{"formula": "Cu2CdGeS4(010) [Pmn21] covered by SrMg2As2(0001) [P-3m1]", "xc": "r2SCAN+rVV10", "work of separation (WoS) [J/m^2]": 0.662, "closest atomic contact across the interface [Å]": 2.33, "interfacial dipole shift [eV]": -0.705}
{"formula": "NaI(100) [Fm-3m]/BeO(11-20) [P63mc] heterojunction", "xc": "r2SCAN+rVV10 with HSE06 band edges", "VBO (film − the substrate) [eV]": 2.41, "CBO (film − the substrate) [eV]": -2.71}
{"formula": "BaHI(001) [P4/nmm] covered by NaI(100) [Fm-3m]", "xc": "r2SCAN+rVV10", "work of separation (WoS) [J/m^2]": 0.361, "closest atomic contact across the interface [Å]": 3.05, "interfacial dipole shift [eV]": -0.754}
{"formula": "BAs(111)B [F-43m] covered by PtAl(111) [P213], coincidence cell 3", "xc": "r2SCAN+rVV10", "closest atomic contact across the interface [Å]": 2.14}
{"formula": "Sc2Te3Y", "sg": "P63/mmc", "xc": "r2SCAN+rVV10", "incompressibility [GPa]": 67}
{"formula": "Im-3m Fe(110) on Pca21 HfO2(110)", "xc": "r2SCAN+rVV10", "closest atomic contact across the interface [Å]": 1.96, "interfacial dipole shift [eV]": 1.51}
{"formula": "MgO(100) [Fm-3m] covered by Hf(10-11) [P63/mmc]", "xc": "r2SCAN+rVV10", "closest atomic contact across the interface [Å]": 2.23, "interfacial dipole shift [eV]": 2.43}
{"formula": "LaOS(201) [Cmce] covered by BaF2(110) [Fm-3m]", "xc": "r2SCAN+rVV10", "work of separation (WoS) [J/m^2]": 0.701, "closest atomic contact across the interface [Å]": 2.39, "interfacial dipole shift [eV]": -1.56}